DFT results

Formula  Symmetry  Theory  Result
Ta5Nb2V  Pbam  r²SCAN  states at Fermi level with spin-orbit coupling 1.18 per eV per atom; cohesive energy with spin-orbit coupling 6.85 eV/atom
SrPd2Sn2 intermetallic  P21/m  r²SCAN  states at Fermi level with spin-orbit coupling 0.48 per eV per atom
Sr2MnPaS6  P21/c  r²SCAN  states at Fermi level with spin-orbit coupling 0.08 per eV per atom
calcium palladium antimonide (CaPd6Sb)  P4/mmm  r²SCAN  states at Fermi level with spin-orbit coupling 0.41 per eV per atom